Calculated properties

Within DFT-LDA, CoCN2 (cobalt carbodiimide) in P63/mmc, #194 (under biaxial strain of -3% in the (0001) plane) is found to have a lowest optical phonon at the zone centre (negative if imaginary) of 98.27 cm⁻¹.
MoNb3 in P4/mmm, #123 was studied in GGA-PBEsol, where its density of states within about 0.4 eV of the Fermi level equals 1.096 states/eV per atom.
AlBaCa2 in P4/mmm, #123 was studied in HISS+SOC, where its volume equals 39.1 Å³ per atom.
Within r2SCAN meta-GGA, AgLaZn2 in F-43m, #216 is found to have a density of states within about 0.2 eV of the Fermi level of 0.426 states/eV per atom, a mean Fermi velocity of 5.136 10⁵ m/s, a Drude plasma energy (mean over directions) of 3.799 eV and a resistivity times mean free path, ρλ (mean over directions) of 19.61 10⁻¹⁶ Ω m².
Within SevenNet-0+D3(BJ) (machine-learned potential), In2NP in P3m1, #156 (under biaxial strain of +0.75% in the (0001) plane) (remark: without LO-TO splitting) is found to have a highest zone-center phonon of 472 cm⁻¹.
columbite titania (under biaxial strain of -1.5% in the (001) plane) was studied in DFT-LDA, where its energy relative to the unstrained cell equals 5.565 meV/atom and its mean in-plane stress, positive in tension equals -6.130 GPa.
Ca2CdO4Zn in I-42m, #121 was studied in HSE06 hybrid DFT, where its calculated band gap equals 3.00 eV.
PdO2 (palladium dioxide) in P-3m1, #164 (fixed NiO2 cell) was studied in rev-vdW-DF2, where its calculated band gap equals 1.03 eV.
Ag2BrF3Pd in Amm2, #38 was studied in r2SCAN meta-GGA, where its electron effective mass equals 0.90 electron masses.
BCNa in P63/mmc, #194 (biaxially strained by +3% in the (0001) plane, cell otherwise fixed) was studied in HSE06 hybrid DFT, where its calculated band gap equals 1.92 eV.
Within r2SCAN meta-GGA, Ta2AsP3 in P1 is found to have a bulk modulus of 164 GPa.
Within HSE06 hybrid DFT, SnSe2 (tin(IV) selenide) in R-3m, #166 (fixed ZrSe2 cell) is found to have a calculated smallest direct gap of 1.232 eV. In experiments on unstrained SnSe2 (CdI2 type, P-3m1), the smallest direct gap is 1.62 eV (single crystal, 300 K, forbidden direct transitions, optical absorption edge).
Within HSE12s, MgRh4Zn3Zr4 in I4mm, #107 is found to have a density of states within about 0.4 eV of the Fermi level of 0.489 states/eV per atom.
Within DD-r2SCANH, Hg2S3Se3Zn4 in P3m1, #156 (uniaxially strained by -2% along [0001]) is found to have a calculated smallest direct gap of 1.811 eV.
Within r2SCAN meta-GGA, C3TiZr2 in Immm, #71 is found to have a lattice constant a of 3.250 Å, a lattice constant b of 4.610 Å, a lattice constant c of 9.735 Å, a density of 6.066 g/cm³ and a mean distance to the nearest neighbour of 2.269 Å.
Within r2SCAN meta-GGA, MgO2Zn in P4/nmm, #129 (under an applied pressure of 4 GPa) is found to have a change in volume of -2.079 %.